Simulation summary

r2SCAN+rVV10 on r2SCAN geometries gives (111) cleavage through a layer of interstitial B in Cu (space group Fm$\bar{3}$m) (4.52 B atoms/nm² (1 per 4 primitive surface cells), charge-neutral supercell, cleaved between atomic layers 2.06 Å apart) (remark: not checked against measurements; a lower form of the guests in the crystal wasn't tried) a change in the relaxed work of separation per B atom (its segregation energy from the crystal to the new surface, negative if it embrittles) of -0.33 eV and a relative change in the relaxed work of separation (from the pure crystal's) of -6.3 %.
RPBE on rescaled r2SCAN geometries predicts that (111) cleavage through a layer of interstitial B in CoSi$_{2}$ (space group Fm$\bar{3}$m) (fluorite (C1) structure, 2.05 B atoms/nm², i.e. 1 per 4 primitive cells of the cleavage plane, no net charge in the cell, fracture between atomic planes separated by 1.53 Å, both surfaces terminated by Si) (remark: not checked against measurements; may depend on the slab's thickness) has a change in the relaxed work of separation per B atom (its segregation energy from the crystal to the new surface, negative if it embrittles) of -1.12 eV, a relative change in the relaxed work of separation (from the pure crystal's) of -13.6 % and a relaxed work of separation (both faces together) of 2.27 J/m².